DFT results

## CsZnTlF4 (I4mm), +1% uniaxial strain along [001]
r2SCAN+SOC results
atomic volume: 18 Å³/atom

## AuCs5O2Se (#123)
DFT-LDA results
E_form: -1.3 eV per atom

## Zn3SeTeS (#9)
DFT (PBEsol) results
G_VRH: 28.71 GPa
Young's modulus (Voigt–Reuss–Hill average): 74.77 GPa
maximum phonon frequency at Γ (simulation cell): 303.2 1/cm
formation energy referenced to the Cc phases of Zn3SeTe2 and Zn3SeS2: 19.50 meV/atom
Hill-averaged Poisson ratio: 0.302
isotropic aggregate VP: 4.393 km s⁻¹

## InCrLi2O4 (#12)
r2SCAN meta-GGA results
directionally averaged hole effective mass (harmonic mean): 3.276 mₑ
maximum phonon frequency at Γ (simulation cell): 624.5 1/cm
maximum spin magnetic moment on a single atom: 2.587 μB

## Ga2AlPSb2 (P3m1), +2% biaxial strain in the (10-10) plane
HISS results
energy difference ΔE with respect to the unstrained lattice: 9.088 meV/atom
average in-plane stress (σxx + σyy)/2 (tensile > 0): 2.755 GPa

## half-Heusler PtScSb
HSE06 hybrid DFT results
calculated minimum direct band gap: 1.377 eV

## In2Au3Zr2 (#166)
BEEF-vdW results
E_form: -0.3 eV per atom

## WRbCs2F6 (#225)
DFT (PBEsol) results
density of electronic states g(E) within roughly 0.2 eV on either side of the Fermi level: 1.612 states/eV per atom

## Cd3STeSe (#8)
PET-MAD-S 1.6 (machine-learned potential) results
E_form: -0.7 eV per atom

## InB3N4 (#215)
DFT (PBEsol) results
G_VRH: 151.0 GPa
Young's modulus (Voigt–Reuss–Hill average): 383.5 GPa
elastic tensor component C11: 456.5 GPa
elastic tensor component C12: 188.0 GPa
elastic tensor component C44: 163.3 GPa

## vanadium dichloride (#12)
LDA (VWN) results
calculated band gap: 0.9 eV

## AgAuTiMg (#216)
r2SCAN+SOC results
atomic volume: 17 Å³/atom

## K4H4TeSSe2 (#8)
DFT (PBEsol) results
E_form: -0.7 eV per atom

## GaCd2LiS4 (#121)
HSE06 hybrid DFT results
remark: without LO-TO splitting
maximum zone-center phonon frequency (no LO-TO splitting): 341 1/cm

## tetragonal zircon BVO, +1.6% axial strain in the [100] direction
HSE06+BSE results
EB of the lowest-lying direct exciton: 0.486 eV
energy of the lowest optically active exciton: 3.514 eV
n at 589 nm including e–h interaction: 2.510
experiment: unstrained BiVO4 (phase not stated): refractive index = 2.45 (at 670 nm, mean index)

## PtTa (#166)
DFT (PBEsol) results
density of electronic states g(E) within roughly 0.2 eV on either side of the Fermi level: 0.710 states/eV per atom
⟨vF⟩: 5.832 10⁵ m/s
G_VRH: 101.3 GPa
Young's modulus (Voigt–Reuss–Hill average): 268.1 GPa
ħω_p (directional average): 6.924 eV
intraband plasma energy for polarisation parallel to the basal plane: 7.655 eV